Calculated properties

- PaPtSn (space group F-43m): r2SCAN meta-GGA (remark: the magnetic order is undecided) magnetic moment 0.3 μ_B/atom